| crystal | system | theory | remark | substitution energy [eV] |
|---|---|---|---|---|
| altaite (PbTe) | Br_Te, 1 of 16 replaced | DFT (PBEsol) | doubtful | -0.49 |